DFT results

Within r²SCAN+rVV10, harmonic, cubic Ga15BiSb16 (I-43m) (element: Bi) is found to have a r2SCAN rms vibrational amplitude of Bi per Cartesian direction at 298 K of 0.130 angstrom.